First-principles data

[DFT-HSE06] silicon (Si), point defect Tc_Si, most stable geometry for each charge state: lowest eigenvalue of the elastic dipole tensor in charge state 0 (positive for lattice expansion) = 0.2 eV, intermediate eigenvalue of the elastic dipole tensor in charge state 0 (positive for lattice expansion) = 0.2 eV, elastic dipole tensor, max. principal value (q = 0, > 0 for expansion) = 1.5 eV
[rev-vdW-DF2] the reaction SiCl3I* → SiCl3* + I* on Si-terminated tetragonal WSi2(112): stretched Si-I bond length in the TS geometry (bond breaking) = 2.54 Å, imaginary frequency of the transition state (magnitude, rigid slab) = 86 cm^-1, net adsorbate charge at the transition state from Bader analysis = -0.24 e, ZPE correction to the forward barrier = -0.02 eV
[rev-vdW-DF2] MoI adsorbed on Mo(110) precovered with 14.3 Si per nm², 1.12 nm² cell (remark: the surface itself rearranges; an adsorbed state may be short-lived): total net Bader charge summed over the adsorbate atoms = -0.03 e, Δφ on adsorption = 0.33 eV, highest harmonic vibrational frequency of the adsorbate = 208 cm^-1
[DFT-r2SCAN] O_i at the Al3Sc(111)/TiN(111) CSL interface (Ti-terminated TiN), optimal segregation site, A = 0.87 nm² per solute, coincidence lattice of 1:4 surface meshes, azimuthal rotation 0°, TiN strained by -3.4% and -3.4% (remark: an idealized interface, with no sites tried inside the TiN): solute-to-nearest-Sc distance for the O solute = 1.90 Å, solute-to-nearest-Ti distance for the O solute = 1.90 Å, Bader charge of the O solute = -1.35 e, Hirshfeld magnetic moment of the O solute = 0.00 μB, atomic volume of the O solute (Voronoi) = 10.4 Å3